Computed values

Ir₅In₃ (Cmmm, orthorhombic), neutral Ir vacancy (V_Ir) (site 1 of 3), supercell of 32 atoms / r2SCAN / DOS near EF (about ±0.4 eV): 0.700 states/eV per atom
SrCu₄As₂ (P4₂/mnm, tetragonal), Zn at the Cu position (Zn_Cu), on 1 of 16 sublattice sites / HSE06 / DOS near EF (about ±0.4 eV): 0.148 states/eV per atom